Computed values

Compound	Method	Remark	Result
the reaction CH2CO* → CH2C* + O* on Ru(10-15)	harmonic transition-state theory on optB88-vdW//rev-vdW-DF2	the same calculation in rev-vdW-DF2 missed its lab check on barriers	log10 of the forward rate constant in s⁻¹ (200 °C) 8.9; log10 of the forward rate constant in s⁻¹ (300 °C) 9.7; log10 of the forward rate constant in s⁻¹ (400 °C) 10.2; log10 of the backward rate constant in s⁻¹ (300 °C, per site at unit coverages) -0.7; log10 of the reaction probability per collision from the gas (300 °C) 0.0
dissociation step *CC(O)CC(C)O → *CC(O)CCO + *C on the (321) facet of Mo	harmonic transition-state theory on rev-vdW-DF2	this method missed its lab check on barriers	log10 of the forward rate constant in s⁻¹ (200 °C) 1.9; log10 of the forward rate constant in s⁻¹ (300 °C) 3.9; log10 of the forward rate constant in s⁻¹ (400 °C) 5.3; log10 of the backward rate constant in s⁻¹ (300 °C, per site at unit coverages) 2.6